Calculated properties

Cd₃Te₂S in P3m1, #156
functional: HSE06+D3
ΔEf: -0.52 eV atom⁻¹

ScAg₂ in I4/mmm, #139
functional: r²SCAN
ΔEf: -0.29 eV atom⁻¹